Computed values

## α-cristobalite SiO2(101) with 4.9 single silanols per nm², band of the O-H stretch of weakly hydrogen-bonded OH bonded to Hf and Si (one mode per cell) at the reacting site after the step Hf-O-H* + AlMe3 → Hf-O-AlMe2* + CH4 (earlier: HfCl4 binds at O-H and loses Cl as HCl, then H2O replaces the grafted group's Cl with OH, releasing HCl (three times)), 1.6 nm² cell
r2SCAN+rVV10 results
remark: the product may have lower forms
d_avg of the bonds involved in the stretching mode: 0.973 Å
Cartesian force constant of the bonded pair projected onto the bond axis: 44.9 eV/Å²
H···O hydrogen-bond length: 2.53 Å